Q: What does HSE06 hybrid DFT give for a tellurium atom occupying an oxygen lattice site (Te$_{O}$) in monoclinic HfO$_{2}$ [P2$_{1}$/c, monoclinic] (charge +1, spin 1/2, on the O site with 3 Hf at a mean 2.08 Å, about C1 symmetry, nucleus: O with 3 Hf at 2.09 to 2.34 Å, 2.43 Å from the atom with the most spin) (remark: this charge is never the stable one)?
A: The local p-channel spin population (PAW-sphere projection) is 0.115 electrons.

Q: What does r2SCAN+rVV10 give for the reaction CH3* → CH2* + H* (decomposition of an adsorbed fragment; the group's H moves to a surface Al atom that is two bonds from its site, and its C atom bonds to a surface As atom that is bonded to its site) at two bonded surface atoms (Al-CH3 and As-H) on otherwise bare AlAs(110) surface (lateral cell size 1.36 nm²) (remark: its k-points omit Γ, so the gap may be too wide)?
A: The position of the slab's highest filled level on the vacuum scale prior to the reaction step is -5.70 eV and the E$_{LUMO}$ − E$_{vac}$ of the slab before reaction is -3.81 eV.

Task: estimate the RPBE on rescaled r2SCAN geometries result for an additional F atom in a-Ti$_{47}$N$_{33}$O$_{20}$ (in one cell, at the highest saddle of the easiest endless path, with nearby atoms Ti 2.01, Ti 2.16, O 2.28, Ti 2.42, Ti 2.47 Å away, without zero-point energy) (remark: not checked against measurements; the glass itself settled at a saddle, which makes this unsure; a cell of the glass isn't fully settled; the settled glass's own saddles weren't calculated, which makes the barrier unsure; for H in metallic glasses such barriers are mostly above the measured ones; a learned potential made the glass).
Answer: permeation activation energy E$_{P}$ per atom with respect to F$_{2}$ gas -2.20 eV

Q: What does PBEsol (partly with r2SCAN force constants) + T-matrix and Boltzmann transport give for a copper atom occupying a gallium lattice site (Cu$_{Ga}$) in wurtzite GaN (1×10^20 uncharged defects per cm³, each with 2 unpaired electrons, mean over directions) (remark: the same calculation in r2SCAN missed its lab check; leaves out scattering by the defect's spin or reorientation; rough, as its electronic state depends on the k-points; sensitive to a small gap between the defect's levels)?
A: The drop in κ$_{lat}$ at T = 300 K is 67 % and the added lattice thermal resistivity Δ(1/κ$_{L}$) at 300 K is 9.2 m K/kW.

Task: estimate the HSE06 (relaxed in HSE06) + transition-state theory with r2SCAN prefactors result for a-In-Ga-Zn-O (In:Ga:Zn = 1:4:1) containing an H_i defect (sample #5, 174 atoms) (remark: a learned potential made the glass; the activation energy is too high, to judge by measurements).
Answer: log10 of the pre-exponential factor of the diffusion coefficient in cm²/s, q = +1, from 100 to 400 °C -0.9

Q: What does HSE06-D3(BJ)//r2SCAN+rVV10 with a CCSD(T) cluster correction give for the etch step (*N)SiF3 + H2O(g) → *NH + SiF3(OH)(g) (H2O breaking the last Si-N back bond; once the site has reacted with 2 HF; the site also has a dative bond to *NH2) on β-Si$_{3}$N$_{4}$(10$\bar{1}$0) (NH$_{2}$: 4.5 nm⁻², NH: 4.5 nm⁻²) (1.32 nm² slab model) (remark: r2SCAN+rVV10 missed its lab check on barriers; a higher saddle may lie on the way; the by-product is still bonded)?
A: The reverse activation energy relative to the adsorbed products is 1.42 eV and the largest forward energy span between any two states of the reaction profile, including desorption is 1.00 eV.

Q: What does DD-PBE0 on HSE06 geometries give for W on Ti's site in rutile TiO2 [P42/mnm] (charge 0, spin 1, about Cs symmetry, nucleus: Ti with 6 O at 1.93 to 2.00 Å, 3.56 Å from the atom with the most spin) (remark: hardly checked against measurements for such a metal; the orbital term is left out, and may be large)?
A: The dipolar hyperfine constant T for ⁴⁷Ti (A∥ = a$_{iso}$ + 2T) is -0.04 MHz.

Q: What does transition-state theory on PBEsol with r2SCAN+rVV10's prefactor give for isolated Mg(ads) at step B (triangular microfacet) of Au(111) (remark: the same calculation in r2SCAN+rVV10 missed its lab check on barriers)?
A: The on-terrace surface-diffusion hopping rate per path at 25 °C is 6.2e+10 s⁻¹.

Q: What does r2SCAN meta-GGA give for yttrium diffusion via vacancies in AlRh [Pm$\bar{3}$m, cubic] (substitutional on the Al site, paired with V_Al) (remark: not checked against measurements)?
A: The E$_{b}$(solute–vacancy), with E$_{b}$ > 0 for attraction is 0.11 eV.

Q: What does RPBE//rev-vdW-DF2 give for CH$_{3}$CH$_{2}$CH$_{3}$* dissociation to CH$_{3}$CHCH$_{3}$* + H* at the (110) surface of tungsten?
A: The transition-state energy referenced to the vapor-phase reactant is 1.10 eV.

Q: What does r2SCAN + T-matrix and Boltzmann transport give for an arsenic atom occupying an oxygen lattice site (As$_{O}$) in c-In$_{2}$O$_{3}$ (q = +3, As relaxed into a vacancy–As_i-like complex, phonon–electron scattering omitted, n$_{def}$ = 1 × 10^20 cm^-3) (remark: this method missed its lab check on dopants that give free carriers; the defect's scattering is probably a little low)?
A: The average inverse relaxation time for phonon-defect scattering at 0.5 THz is 0.32 ns⁻¹, the average inverse relaxation time for phonon-defect scattering at 1 THz is 7.6 ns⁻¹, the average inverse relaxation time for phonon-defect scattering at 1.5 THz is 120 ns⁻¹, the average inverse relaxation time for phonon-defect scattering at 2 THz is 150 ns⁻¹, the average inverse relaxation time for phonon-defect scattering at 3 THz is 180 ns⁻¹ and the average inverse relaxation time for phonon-defect scattering at 4 THz is 160 ns⁻¹.

Task: estimate the HSE06 hybrid DFT result for Ga on Hf's site next to interstitial H in HfZrO4 [Pc] (polar orthorhombic phase, Hf and Zr in alternate (001) planes, charge +1, spin 1/2, about C1 symmetry, nucleus: O with 2 Hf at 2.05 to 2.12 Å and 1 Zr at 2.16 Å, 4.86 Å from the atom with the most spin) (remark: a lower, rearranged state exists).
Answer: local p-channel spin population (PAW-sphere projection) 0.019 electrons

Q: What does ωB97M-V/SMD//B3LYP-D4 give for the cleavage of the Ta–O bond by H$_{3}$PO$_{4}$ in water for the TaO(OH)$_{2}$-OTaO(OH)$_{2}$ cluster model of Ta$_{2}$O$_{5}$ (1 further explicit water, 1 mol/L etchant, metal-first pathway (the new group binds the metal first)) (remark: this method missed its lab check; includes the metal's uptake of water; the metal may hold too few waters; forms with a further bridge, which can be much lower, were left out)?
A: The electronic energy change on forming the reactant complex from the isolated reactants is -99.7 kJ/mol, the electronic energy ΔE of the first TS (formation of the tantalum-oxygen bond) with the isolated reactants as zero is -106.4 kJ/mol, the electronic energy of the first intermediate (bond intact, new non-water ligand on the metal) relative to the separated reactants is -151.1 kJ/mol, the ΔE$_{el}$ of the second saddle point vs. separated reactants, Ta-O forms and H transfer is -137.8 kJ/mol, the ΔE$_{el}$ of INT2 vs. separated reactants (scissile bond intact, new non-aqua ligand on the metal) is -166.7 kJ/mol and the electronic energy of the tantalum–oxygen bond cleavage transition state (TS3) referenced to the infinitely separated reactants is -102.1 kJ/mol.

Q: What does HSE06-D3(BJ)//r2SCAN+rVV10 give for the etch step *SnBr + HBr(g) → *SnBr-Br + H (on 1 O) (HBr splitting its H-Br bond; once the site has reacted with 1 HBr) on adsorbate-free rutile SnO$_{2}$(110) (1.29 nm² slab model) (remark: sensitive to the slab's thickness; the saddle covers only a later part of the step)?
A: The calculated E$_{gap}$ (thin slab, incl. surface states, TS) is 1.70 eV.

Q: What does HSE06 hybrid DFT give for Tc on Zr's site in monoclinic ZrO2 [P21/c] (net spin 2 μB at charge -3 and 1 μB at charge -4, in a metastable form at charge -4) (remark: one charge is never the lowest (negative U); the spin is unsure; one charge would lose its carrier to a band)?
A: The transition level (-3/-4) above E$_{v}$ is 5.29 eV and the transition level (-3/-4) below E$_{c}$ is 0.00 eV.

Task: estimate the ωB97X-D3(BJ) result for an intermediate in the gas-phase ligand-exchange reaction TaI$_{5}$ + BCl$_{3}$ → TaClI$_{4}$ + BCl$_{2}$I (singlet spin state, old bonds retained alongside the new).
Answer: r_Ta–I (bond cleaved in the reaction) 2.83 Å, Mayer bond order of the reaction's scissile Ta–I bond 0.74, r_B–Cl (bond cleaved in the reaction) 1.92 Å, Mayer bond order of the reaction's scissile B–Cl bond 0.84, d(Ta–Cl) for the bond formed by the reaction 2.60 Å and MBO(Ta–Cl) for the bond formed during the reaction 0.53